First-principles data

Q: What does PET-OMAD-S (machine-learned potential) give for Au5CuSn6 (R-3)?
A: The bulk modulus B is 85 GPa.

Task: estimate the PET-OMAD-S (machine-learned potential) result for In2GaAlSb2As2 (Cm).
Answer: bulk modulus B 51 GPa

Q: What does r²SCAN give for tetragonal NbRu₂Ta (P4/mmm)?
A: The bulk modulus B is 249 GPa.

Q: What does PET-OMAD-S+D3(BJ) (machine-learned potential) give for trigonal Bi₂Sb₄Te₉ (P-3m1)?
A: The bulk modulus B is 46 GPa.

Q: What does MACE-MPA-0+D3(BJ) (machine-learned potential) give for monoclinic O₆SnSr₂Zr (C2/m)?
A: The bulk modulus B is 152 GPa.

Q: What does PET-OMat-S (machine-learned potential) give for Ta2GeTe (Imm2)?
A: The bulk modulus B is 141 GPa.

Task: estimate the PET-OMat-S (machine-learned potential) result for orthorhombic CHf₃NZr (Amm2).
Answer: bulk modulus B 175 GPa

Q: What does GGA-PBEsol give for orthorhombic strontium metaplumbate (SrPbO₃) (Imma)?
A: The bulk modulus B is 117 GPa.

Q: What does PET-OMAD-S (machine-learned potential) give for MoGaSi (P3212)?
A: The bulk modulus B is 176 GPa.

Q: What does SevenNet-l3i5 (machine-learned potential) give for hexagonal CuPd₃Si₂Zr₃ (P-62m)?
A: The bulk modulus B is 149 GPa.

Q: What does MACE-MPA-0 (machine-learned potential) give for orthorhombic AlGa₃La₂Ni₂ (Cmmm)?
A: The bulk modulus B is 75 GPa.

Task: estimate the rigid-ion Morse (force field) result for orthorhombic Ge₂O₈SiSn (Pmmm).
Answer: bulk modulus B 269 GPa